orthorhombic CsLu7Se11 in #64 by HSE06+D3 => calculated energy gap 2.17 eV
triclinic AgPd(IO3)3 in #2, at the r²SCAN equilibrium geometry by QSGW => calculated energy gap 4.70 eV